First-principles data

Mo at the bcc W Σ9 (114)[1-10] symmetric tilt GB, optimal segregation site, A = 0.85 nm² per solute atom / r²SCAN / shortest Mo-W distance from the solute: 2.66 Å / Bader charge of the Mo solute: 0.41 e / Voronoi volume of the Mo solute: 19.9 Å^3